Computed values

With HSE06, we obtain for an O atom (bonded to 1 Hf at 2.07 Å and 3 In at 2.15 to 2.41 Å; bonded to the added Hf; 2.4 Å into the bixbyite In2O3 from the interface) at Hf on In's site with added H (charge +2; 3.6 Å into the bixbyite In2O3 from the interface) in a stack of non-crystalline Al2O3 on (001)-oriented In2O3 in the bixbyite structure (remark: one small model of the interface) a ground-state intrinsic atomic orbital (IAO) charge on the oxygen atom of -0.80 e. With ωB97M-V//r2SCAN+rVV10, we obtain for the reaction Al* + 3 HCl(g) + N2H4(g) → Al vacancy holding 3 H + AlCl3(N2H4)(g) at a top Al atom (originally bonded to 3 O) on bare α-Al2O3(0001) (1.37 nm² cell) (remark: not checked against measurements) an overall reaction energy, normalised to the number of atoms removed of -2.98 eV. With r2SCAN with HSE06 band edges, we obtain for B substituting for Sb in Al8SbAs7 [#216] (ordered alloy) a (-1/-2) double acceptor level above the valence band of 0.73 eV and a (-1/-2) double acceptor level below the conduction band of 0.93 eV. Calculations on the reaction N2H4* → 2 NH2* on Ru(10-15) precovered with 0.6 cymene per nm² (1.69 nm² cell, cymene: p-cymene) with rev-vdW-DF2 (remark: this method missed its lab check on clean surfaces' barriers; the search may have missed a lower arrangement of the layer; the clean surface's cell may differ in width) yield a difference in gas-referenced transition-state energy between the covered and clean surfaces (covered − clean) of 0.32 eV. With r2SCAN+rVV10, we obtain for the band of the rock of CH3 bonded to Si (the 3rd highest in wavenumber of 3 such; one mode per cell) at the reacting site after the step O-H* + SiMe3(NMe2) → O-SiMe3* + HNMe2 on amorphous InGaZnO4 slab bearing 6.9 OH per square nanometer of surface (computational cell 1.2 nm² in area) (remark: not checked against measurements; one small patch, and a learned potential made the glass; the product may have lower forms) a surface-normal component of the infrared intensity per cell of 0.0 km/mol. With G0W0@ωB97X-D3(BJ)//ωB97X-D3(BJ), we obtain for gaseous Ba(OH)2 (name: dihydroxobarium) (remark: not checked against measurements) an electron binding energy of occupied level 2, numbered downward from the highest with degenerate levels taken together of 9.3 eV, an electron binding energy of occupied level 3, numbered downward from the highest with degenerate levels taken together of 13.3 eV, an electron binding energy of occupied level 4, numbered downward from the highest with degenerate levels taken together of 13.8 eV and an electron binding energy of occupied level 5, numbered downward from the highest with degenerate levels taken together of 27.2 eV. Calculations on a single hydrogen adatom supported on monolayer ZrS2 in the 1T phase with transition-state theory on PBEsol with r2SCAN+rVV10's prefactor (remark: the same calculation in r2SCAN+rVV10 missed its lab check on barriers) yield a hopping rate per path in the easiest direction at 25 °C of 3.1e+07 s⁻¹, a hopping rate per path in the easiest direction at 100 °C of 3.8e+08 s⁻¹, a hopping rate per path in the easiest direction at 250 °C of 6.8e+09 s⁻¹ and a hopping rate per path in the easiest direction at 400 °C of 3.5e+10 s⁻¹. Calculations on Au at the Mo(001)/TiN(001) coincidence interface (A = 0.79 nm² per solute, coincidence lattice of 8:9 surface meshes, azimuthal rotation 45°, TiN strained by -0.7% and -0.7%) with r²SCAN (remark: not checked against measurements; an idealized interface, with no sites tried inside the TiN) yield a surface segregation energy E_seg^surf relative to substitution in bulk Mo, solute on the Mo fracture surface (negative if bound) of -2.42 eV. Calculations on an intermediate of the gas-phase ligand exchange Hf(N(CH3)2)3Cp + AlH3 → HfH(N(CH3)2)2Cp + AlH2(N(CH3)2) (singlet, with both the old and the new bonds) with ωB97M-V//ωB97X-D3(BJ) (remark: not checked against measurements) yield a relative enthalpy at 298 K (vs. separated reactants) of -163.6 kJ/mol. Calculations on an In atom (bonded to 5 O; 3.70 Å from the defect) at interstitial H (charge -1; as H on metal; nearest metals Zn at 1.7 Å, Zn at 1.8 Å, Zn at 1.9 Å, Ga at 3.5 Å and In at 3.5 Å) in amorphous In-Ga-Zn-O (In:Ga:Zn = 2:1:3) with HSE06 on r2SCAN geometries (remark: such values missed their lab check, which had only other elements; a learned potential made the glass; usually not the lowest form at this charge; includes a lasting rearrangement of the glass) yield a ¹¹⁵In NQCC (C_Q) of 322 MHz. Calculations on Ga vacancy at the Ga-type core of a perfect 60-degree dislocation in gallium arsenide [#216] (Burgers vector 1/2⟨110⟩, line along ⟨110⟩, glide plane (111), core structure: glide set, with a 5/7 ring and a single period, one defect per 16.0 Å of line) with r²SCAN (remark: this method missed its lab check in Si; includes the potential of a charged line, which depends on the cell) yield a defect–dislocation binding energy at midgap EF, q = -1 at the core and q = -2 in the bulk, positive for attraction of 2.29 eV, a binding energy to the dislocation in charge state -1 (positive = attractive) of 2.47 eV and a binding energy to the dislocation in charge state -3 (positive = attractive) of 1.51 eV. Calculations on Ru(EtCp)2 adsorbed on Al-terminated RuAl(100) precovered with 13.6 H per nm² (slab area 1.61 × 10⁻¹⁴ cm² per cell) with rev-vdW-DF2 yield a q_Bader(ads) of -0.05 e, an adsorbate-induced work function change of -1.26 eV and a wavenumber of the stiffest harmonic adsorbate mode of 3152 1/cm.